[MACE-MPA-0 (machine-learned potential)] C15 PuNi2: softest optical mode frequency at q = 0 (negative if unstable) = 88.48 1/cm
[HSE06] TiCu5 in F-43m, no. 216, +0.5% uniaxial strain along [110]: mean atomic volume = 13 Å^3/atom
[PET-OMat-S (machine-learned potential)] Hf2Zr2CN3 in P3m1: mean atomic volume = 12 Å^3/atom
[MACE-MPA-0 (machine-learned potential)] MgCu5 in P-62m: bulk modulus K = 97 GPa
[HSE06] Co2Pd2Cu3 in Imm2, no. 44, +2% uniaxial strain along [100], other dimensions held: density of electronic states g(E) within roughly 0.2 eV on either side of the Fermi level = 0.289 states/eV per atom, spin polarisation near the Fermi level = -31.26 %, largest atomic spin magnetic moment = 2.432 Bohr magnetons
[TASK] MoCl6 in P-31m, at 1 GPa: hole effective mass (harmonic mean over directions) = 2.054 m_e
[PET-OMAD-S (machine-learned potential)] LuYTl6 in P4/mmm: C44 = 21.52 GPa, VRH Poisson's ratio = 0.360, aggregate compressional wave velocity VP = 2.428 km/s, isotropic aggregate VS = 1.135 km/s, elastic Debye temperature θD = 129.4 K
[EAM (force field)] Co5Pd2Ni5 in C2/m, no. 12, -1% biaxial strain in the (010) plane: total energy per atom referenced to zero strain = 1.277 meV/atom, mean in-plane stress (negative in compression) = -1.792 GPa
[Stillinger-Weber (force field)] CdHg3S4 in Pc, no. 7: mean atomic volume = 25 Å^3/atom
[HSE06+D3] C6H10N2O4 in Ibam, no. 72: calculated Eg (direct) = 2.502 eV
[PBEsol] Rh3Co4Pt in Pmm2, no. 25: net spin moment = 1.1 μB/atom
[HSE06] SrPdCuGe2 in I-4m2, no. 119: density of electronic states g(E) within roughly 0.2 eV on either side of the Fermi level = 0.361 states/eV per atom
[ωB97X] SrMnSO6 in P312, no. 149: net spin moment = 0.3 μB/atom
[PBEsol] Nb3CoBi in P21/m, no. 11: mean atomic volume = 18 Å^3/atom
[HSE06] Ag2Li2TiS4 in I-42m, no. 121, -1% uniaxial strain along [001]: calculated Eg (direct) = 3.233 eV, median energy of optical excitations = 5.909 eV
[PBEsol] CrRh2 in Pnma, no. 62: bulk modulus K = 296 GPa
[PET-MAD-S 1.6 (machine-learned potential)] CsLaPbF6 in P31c, no. 159, P3 order with 100% unlike pairs: Hill shear modulus = 17.56 GPa, Young's modulus E in the Hill approximation = 47.40 GPa, frequency of the highest optical mode at Γ in the computed cell = 386.0 1/cm, ΔE relative to the P3 ordered structure (60% unlike pairs) = 13.98 meV/atom, VRH Poisson's ratio = 0.350, aggregate compressional wave velocity VP = 3.485 km/s
[vdW-DF-cx] Sn3Si5C6Ge2 in P3m1, no. 156, +0.8% biaxial strain in the (0001) plane: calculated band gap = 0.0 eV
[r2SCAN] Sn3Ge7Pb6 in R3m, no. 160: density of electronic states g(E) within roughly 0.4 eV on either side of the Fermi level = 0.168 states/eV per atom
[HSE06] Ba2UCrO6 in P4/mmm, no. 123, P4/mmm order with 67% unlike pairs (remark: doubtful: it includes the strain energy of another functional's geometry): energy difference ΔE with respect to the Fm-3m ordered configuration = 68.90 meV/atom
[PET-OMat-S (machine-learned potential)] Ta2W3 in I4/mmm, no. 139: formation enthalpy = -0.1 eV atom⁻¹
[PBEsol] SrAg2GeS3Se in P21, no. 4 (remark: doubtful: the gap is so narrow that the bands may be inverted): electron effective mass = 0.24 m_e
[TM] HfV2NiSi2 in R-3m, no. 166 (remark: doubtful: it includes the strain energy of another functional's geometry): formation enthalpy = -0.1 eV atom⁻¹
[r2SCAN] TaNbWMo in P-43m, no. 215: mean atomic volume = 17 Å^3/atom
[r2SCAN] Ba2PtO2F2 in I4/mmm, no. 139 (remark: doubtful): c = 14.15 Å
[WC] LaPtAs in I41md, no. 109: density of electronic states g(E) within roughly 0.2 eV on either side of the Fermi level = 0.494 states/eV per atom
[PBEsol] Pb3Cd2Se5 in R-3m: mean atomic volume = 26 Å^3/atom
[r2SCAN] BaNi3Si in P4/nmm, no. 129: formation enthalpy = -0.1 eV atom⁻¹
[r2SCAN] LiZrPdIn in P-43m, no. 215: density of electronic states g(E) within roughly 0.4 eV on either side of the Fermi level = 0.290 states/eV per atom
[r2SCAN+rVV10] Ru3Ir2Co2 in R-3m, no. 166 (remark: doubtful: it includes the strain energy of another functional's geometry): formation enthalpy = 0.1 eV atom⁻¹
[r2SCAN] HfW2CrN2 in P4mm, no. 99, on the lattice of TiW2CrN2: density of electronic states g(E) within roughly 0.2 eV on either side of the Fermi level = 0.300 states/eV per atom
[HSE12s] MgMoF6 in P-31c: net spin moment = 0.2 μB/atom